Simulation summary

CsBaSrO6I (R3) | r²SCAN (remark: doubtful) | static dielectric constant 11
La$_2$CuSi (No. 225) | HSE (remark: doubtful: it includes the strain energy of another functional's geometry) | formation energy -0.4 eV/atom
Ag2HgGeTe4 (I-4), +0.75% biaxial strain in the (001) plane | B1WC (remark: doubtful: the gap is so narrow that the bands may be crossed or inverted) | calculated band gap 0.1 eV
Au$_5$Sn (No. 155), at 5 gigapascals | HSE (remark: without LO-TO splitting) | highest zone-center phonon frequency 145 cm-1